Simulation summary

chlorine substituting for oxygen in amorphous indium zinc oxide with In:Zn = 2:1, mean over sites
functional: HISS
remark: a learned potential made the glass; not checked against measurements; some sites trap no further electrons; some of its traps are shallow in r2SCAN, and may ionise in a larger cell
E_CBM - E(-1/+1): -0.81 eV

anion dissociation (SiHCl2Br⁻ → SiHClBr⁻ + Cl, gas phase)
functional: ωB97M-V//ωB97X-D3(BJ)
remark: not checked against measurements
dissociation energy at 0 K: 2.83 eV

V3GeN (space group Cmcm), r2SCAN structure, axes a < c < b
functional: LAK
remark: a lower, magnetic state may exist
a-axis ρ₀λ figure of merit in the constant-mean-free-path approximation: 12.3 ×10⁻¹⁶ Ω m²
(ρ₀λ)_b, constant mean free path: 13.0 ×10⁻¹⁶ Ω m²
ρ₀λ product along c (constant mean free path approximation): 10.7 ×10⁻¹⁶ Ω m²
product of bulk resistivity and electron mean free path ρ0λ (constant λ, conductivity averaged over directions): 11.9 ×10⁻¹⁶ Ω m²

α-Al2O3, Rh on the Al site (Rh_Al), net spin 2 μB at charge +2 and 1 μB at charge +1
functional: DFT-HSE06
remark: such values missed their lab check
relaxation energy in charge state +2, from the equilibrium geometry of charge state +1: 0.88 eV
SHR in charge state +2, from the geometry of charge state +1: 11
effective harmonic phonon energy of the q = +2 potential energy curve in the +2/+1 configuration coordinate diagram: 66 meV
relaxation energy in charge state +1, from the equilibrium geometry of charge state +2: 0.95 eV
SHR in charge state +1, from the geometry of charge state +2: 12
effective harmonic phonon energy of the q = +1 potential energy curve in the +2/+1 configuration coordinate diagram: 68 meV

β-Si3N4 (space group P63/m), pair made of C on the Si site and O in an interstitial position (C_Si–O_i), charge -1, spin 1/2, about C1 symmetry, nucleus: N with 3 Si at 1.72 to 1.76 Å, 2.92 Å from the atom with the most spin
functional: PBEsol on HSE06 geometries
remark: this charge is never the stable one
a_iso(¹⁴N): 1.77 MHz
dipolar hyperfine coupling T of ¹⁴N (A∥ = A_iso + 2T): 3.38 MHz
¹⁴N NQCC: -1.62 MHz
atomic spin population (Voronoi partitioning): 0.062 electrons

HfSiO4 (space group I41/amd), oxygen–silicon divacancy (V_O–V_Si), charge -1, spin 1/2, about C1 symmetry, nucleus: Hf with 8 O at 1.92 to 2.37 Å, 4.48 Å from the atom with the most spin
functional: DD-PBE0 on HSE06 geometries
remark: this charge is never the stable one; the isotropic part lacks core polarization
¹⁷⁷Hf isotropic hyperfine parameter a_iso: 5.31 MHz
b(¹⁷⁷Hf) in A∥ = a + 2b: 0.61 MHz

baddeleyite-type HfO2, S on the O site (S_O), in its lowest form at each charge
functional: DD-r²SCAN
remark: the supercell may bias an open shell's anisotropy; not checked against measurements
lowest eigenvalue of the elastic dipole tensor in charge state -1, with the Fermi level at the VBM (positive for lattice expansion): 2.7 eV
middle eigenvalue of the elastic dipole tensor, charge state -1, EF at the valence band maximum (positive for lattice expansion): 12.1 eV
highest elastic dipole principal value for the defect with charge -1, Fermi level at the top of the valence band (expansion positive): 22.3 eV

a-InGaZnO4 (low density, 5.53 g/cc), O atom (neighbours In at 2.08 Å (which has 4 O), In at 2.18 Å (5 O), In at 2.28 Å (6 O), In at 2.33 Å (5 O); 2.65 Å from the defect) at an O vacancy (charge +2; the missing O was bonded to 3 In and 1 Ga; nearest metals In at 1.7 Å, Ga at 2.5 Å, In at 2.5 Å, In at 2.6 Å and Zn at 3.0 Å)
functional: HSE06 ΔSCF on r²SCAN geometries
remark: not checked against measurements; a learned potential made the glass; includes a lasting rearrangement of the glass; without the cell's charged background, about 0.2 eV higher per unit of positive charge
O 1s BE shift vs. mean O BE of the defect-free film: -0.08 eV

hcp Ru (space group P63/mmc), substitutional Be dopant (Be_Ru)
functional: DFT-PBEsol
remark: this method missed its lab check
lowest eigenvalue of the elastic dipole tensor (positive for lattice expansion): -6.6 eV
P2, elastic dipole tensor eigenvalue with P1 ≤ P2 ≤ P3 (positive for expansion): -6.6 eV
P1 (elastic dipole principal values ordered P1 ≥ P2 ≥ P3, positive for dilatation of the crystal): -5.5 eV

Al3Ti(110) slab with one Hf atom substituted at the Ti site 1.3 Å below its Al-terminated surface
functional: rev-vdW-DF2
Hf z-coordinate relative to the top atoms of the clean slab (positive towards vacuum): -1.19 angstrom
shift of Hf from its lattice site: 0.06 angstrom
nearest Hf–Al separation: 2.76 angstrom
partial charge on Hf from Bader analysis: 0.63 e
maximum host-atom displacement: 0.06 angstrom

SiO2/Si(001) interface at a compressive biaxial strain of 1.5%, Si dangling bond (backed by two Si and one O) (charge +1; 1.0 Å into the Si from the interface; nearest its centre are Si at 0.0 Å, O at 1.6 Å and Si at 2.3 Å) in a stack
functional: PBEsol on HSE06 geometries
remark: atoms' shifts narrowly missed their lab check; one small model of the interface
average initial-state O 1s BE shift due to the defect for 2 atoms 4.0 Å from its center: 0.32 eV
initial-state Si 2p binding energy shift due to the defect, for a single atom 4.1 Å from the defect centre: 0.28 eV

tricarbonyl(1,3-cyclohexadiene)ruthenium adsorbed on Si(100)-(2×1), with one OH and one H on each dimer, and every OH on the same side of the row, coverage 0.85 per nm², intact
functional: ωB97M-V//r²SCAN+rVV10
remark: not checked against measurements
adsorption energy, defined as E(adsorbate/surface) − E(surface) − E(free adsorbate): -0.67 eV

CdI2-type HfS2, Ru on the Hf site (Ru_Hf)
functional: r²SCAN+rVV10
shortest Ru–S bond length, q = +1: 2.39 angstrom
Δr(Ru) from the lattice site, q = +1: 0.08 angstrom
shortest Ru–S bond length, q = 0: 2.38 angstrom
Δr(Ru) from the lattice site, q = 0: 0.06 angstrom
shortest Ru–S bond length, q = -1: 2.45 angstrom
Δr(Ru) from the lattice site, q = -1: 0.02 angstrom

(In, Mo) co-doped TiO2 in the α-PbO2 structure (2 In and 1 Mo on Ti sites per 8 f.u.), lowest arrangement found, stress-free, space group P1
functional: r²SCAN+rVV10
remark: not checked against measurements; the α-PbO2-type cell's phonons weren't tested
shortest lattice parameter: 4.640 angstrom
intermediate lattice parameter: 4.990 angstrom
longest lattice parameter: 5.650 angstrom
V/Z: 32.70 Å³
maximum deviation of the atoms from their ideal crystallographic positions: 0.26 angstrom

dissociation of adsorbed SiHCl into SiH* and Cl* on Si-terminated NbSi2(10-12)
functional: rev-vdW-DF2
remark: not checked against measurements
reaction energy with each species adsorbed separately: -0.53 eV

Al (space group Fm-3m), substitutional Ag dopant (Ag_Al)
functional: r²SCAN + defect scattering theory
residual resistivity per atomic percent in the dilute limit: 1.30 μΩ cm per at.%

gaseous tin tetrafluoride (SnF4), Sn atom (bonded to 4 F), isolated molecule
functional: HSE06 ΔSCF on r²SCAN+rVV10 geometries
remark: its calibration, in a metal, may not carry over
Sn 3d5/2 binding energy (referenced to the vacuum level, calibrated to one measured line): 496.31 eV

AlN (aluminum nitride) (space group P63mc), ordered alloy with calcium at a site fraction x = 1/8 on the aluminum sublattice, wurtzite structure, neutral Al7CaN8 cell of symmetry Cm, in tension along [0001], other stresses relaxed
functional: DFT-r2SCAN
remark: the cell distorts with no load, and only one orientation of that was followed
dilatation at 12.2% applied strain in tension: 8.2 %
dilatation at 12.5% applied strain in tension: 8.5 %
dilatation at 12.8% applied strain in tension: 8.8 %

isolated neutral He–Ag atom pair, lowest electronic state found, classical scattering by the repulsive part of the potential, by centre-of-mass energy
functional: scalar-relativistic r²SCAN
remark: not checked against measurements
diffusion cross-section Q⁽¹⁾ at E = 100 eV: 1.57 Å²
diffusion cross-section Q⁽¹⁾ at E = 300 eV: 0.804 Å²
diffusion cross-section Q⁽¹⁾ at E = 1000 eV: 0.341 Å²
diffusion cross-section Q⁽¹⁾ at E = 3000 eV: 0.124 Å²

wurtzite GaN with Lu on 41.7% of the cation sites, stress-free, one quasi-random Ga28Lu20N48 cell
functional: r²SCAN+rVV10
remark: not checked against measurements
c-axis longitudinal speed of sound under open-circuit conditions: 5.34 km s⁻¹

wz-AlN:Ca,Zr with 8.33% Ca and 8.33% Zr as percentages of all cation sites, stress-free, one quasi-random Al40Ca4Zr4N48 cell, uniform polarization reversal through the layered hexagonal structure
functional: r²SCAN+rVV10
remark: not checked against measurements
ferroelectric switching energy barrier: 195.0 meV per formula unit
reaction energy of polarization switching, E_final − E_initial, without dopant rearrangement: 14.9 meV per formula unit
spontaneous polarisation along c, taken as half the switched charge: 121.8 μC cm⁻²

boron-doped wurtzite AlN (16.7% of cation sites) with dopants filling consecutive basal planes in turn, stress-free, Al40B8N48 cell, single domain
functional: DFT-PBEsol
remark: the same calculation in r2SCAN+rVV10 missed its lab check
d33: 6.0 pm/V
d31: -2.3 pm/V
d15: -3.4 pm/V
clamped-film piezoelectric coefficient d33,f along c: 4.57 pm/V

bare W(110), reaction MoO2Cl2 → MoO2Cl* + Cl* at a full inhibitor layer of 3-hexyne (bound by hexyne → C6H9* + ½ H2; 3.4 per nm²), less one molecule per cell,, 1.48 nm² cell
functional: rev-vdW-DF2//r²SCAN+rVV10
remark: not checked against measurements
reaction energy from the separated reactants to the adsorbed products: -4.53 eV

oxidation of the Ge–Si bond in the SiGe cluster model GeHF2-SiH3 by H2O2 in aqueous solution, 3 further explicit waters, etchant at 1 mol/L, an alternative to the lowest path found, multistep oxidation
functional: LC-ωPBE-D3(BJ)/SMD//B3LYP-D4
remark: this method missed its lab check; rough, as a constrained structure stands in for a saddle; ωB97M-V's barriers for Ge and SiGe are far above those from measured etch rates
Gibbs energy of activation at 25 °C taken as the largest increase from the reactants or any preceding minimum: 131.1 kJ mol⁻¹

amorphous In-Ga-Zn oxide (In:Ga:Zn = 2:1:1), O atom (bonded to 3 In and 1 Ga at 1.92 to 2.28 Å), defect-free, quenched sample 2
functional: DFT-r2SCAN
remark: such values missed their lab check; a learned potential made the glass
C_Q (e²qQ/h) of ¹⁷O: -1.65 MHz
ηQ: 0.52

aqueous conversion of [Ru(C6H5O2)(H2O)4]²⁺ (octahedral, doublet, ligand bound by 1 phenolic O and 1 phenolic OH, protonated at coordinated phenolic O) to [Ru(C6H6O2)(OH)(H2O)4]²⁺ (octahedral, doublet, ligand bound by 1 phenolic OH, protonated at coordinated phenolic O and phenolic O), balanced by liquid water; ligand, in any protonation state: catecholate
functional: LC-ωPBE-D3(BJ)/SMD//B3LYP-D4 with no outer waters
remark: not checked against measurements
standard Gibbs energy change at 25 °C: 43.1 kJ mol⁻¹

gas-phase reaction Rh(MeCp)(chd) → Rh(cyclo[CH2CHCHCHCHCH]) + cyclo[C(CH3)CHCH2CHCH], chd: 1,3-cyclohexadiene
functional: r²SCAN-D4//PBE0-D3(BJ)
remark: not checked against measurements; a ground state's spin is unsure
reaction enthalpy at 298 K: 357.0 kJ mol⁻¹

one W adatom on free-standing monolayer 1H-MoS2 with a 21.8° pentagon-heptagon tilt boundary containing Mo-Mo bonds, where it lands, in a periodic sheet of 120 atoms
functional: r²SCAN+rVV10
remark: the cell has a second, opposite boundary
E_HOMO − E_vac (atom side): -5.38 eV
energy of the lowest unoccupied state referenced to the atom-side vacuum level: -5.14 eV

gas-phase dissociative ionization e⁻ + CoCl2(PMe3) → CoCl2⁺ + PMe3 + 2 e⁻
functional: ωB97M-V//ωB97X-D3(BJ)
remark: not checked against measurements
thermochemical onset at 0 K: 12.12 eV

monoclinic ZrO2 (space group P21/c), vacancy of O, charge +1, spin 1/2, on the O site with 3 Zr at a mean 2.09 Å, about C1 symmetry, nucleus: Zr with 6 O at 2.04 to 2.26 Å, with the most spin
functional: DD-PBE0 on HSE06 geometries
remark: hardly checked against measurements for such a metal; much of the isotropic part may be the PAW potential's error; the isotropic part is numerically unsure by about 3 MHz; the orbital term is left out, and may be large; the isotropic part lacks core polarization
⁹¹Zr isotropic hyperfine coupling constant: -68.9 MHz

fragmentation of surface-bound SiH3SiHSiH3 into SiH3SiH and SiH3 adsorbates on ZrSi2(021) (Si as the terminating layer, unit cell edges c < a < b)
functional: harmonic transition-state theory on optB88-vdW//rev-vdW-DF2
remark: the same calculation in rev-vdW-DF2 missed its lab check on barriers; an earlier saddle may be higher
log10 of the forward rate coefficient in s⁻¹ at 200 °C: 7.2
log10 of the forward rate coefficient in s⁻¹ at 300 °C: 8.2
log10 of the forward rate coefficient in s⁻¹ at 400 °C: 8.9

zinc-blende ZnS (space group F-43m), Ge on the Zn site (Ge_Zn), in its lowest form at each charge
functional: DD-r²SCAN
remark: not checked against measurements
relaxation volume of the defect with charge +2, electron chemical potential at the VBM: 10.0 Å³
relaxation volume in charge state +2 with the Fermi level at the conduction band minimum: 29.7 Å³
gradient of formation energy against tensile biaxial strain, (001) plane, charge +2, p-type limit (EF at VBM): -40 meV/%
slope of defect formation energy vs. tensile strain, uniaxial stress along [110], charge +2, Fermi level at the valence band edge: -20 meV/%